First-principles data

## InAl₆Sb₃As₄ in C2/m, #12
r2SCAN results
shortest distance from Al to its first shell of neighbours: 2.555 Å
longest distance from Al to its first shell of neighbours: 3.015 Å

## GaAl₃P₃Sb in Cm, #8
HSE06 results
shortest distance from Al to its first shell of neighbours: 2.360 Å
longest distance from Al to its first shell of neighbours: 2.597 Å